DFT results

L10 NiPt [P4/mmm]
functional: PBEsol+DMFT
largest local d moment surviving at long times in the paramagnet: 0.303 μB
maximum instantaneous local moment of a d shell: 1.062 μB
quasi-particle mass in units of the bare band mass: 1.599

rhombohedral Cu₃S₃TeV [No. 160]
functional: DFT (PBEsol)
θD from the mean sound velocity: 290.2 K

triclinic Al₅Co₂Ir₂Ni [No. 1], Cm-ordered
functional: r2SCAN meta-GGA
N(E) within ~0.4 eV of EF: 0.280 states/eV per atom
spin polarization ratio near the Fermi energy: 34.82 %
maximum atom-resolved spin moment: 0.996 μB

rhombohedral Pd₃SSeTl₂ [No. 160]
functional: r2SCAN meta-GGA
V/N: 21 Å³/atom

triclinic C₉H₆FNO₃S [No. 2]
functional: rVV10
electron band mass: 3.12 m₀

monoclinic C₁₂H₁₆CdN₂O₈ [No. 12], pressure: 4.5 GPa
functional: r²SCAN+D3(BJ)-ATM
electron band mass: 1.60 m₀

hexagonal B₂Fe₃U [No. 191]
functional: r2SCAN meta-GGA
N(E) within ~0.2 eV of EF: 0.445 states/eV per atom

rhombohedral ordered Hg₀.₂₅Zn₀.₇₅Se₀.₅Te₀.₅ [No. 160]
functional: MACE-MPA-0 (machine-learned potential)
remark: without LO-TO splitting
highest Γ-point phonon frequency: 203 cm^-1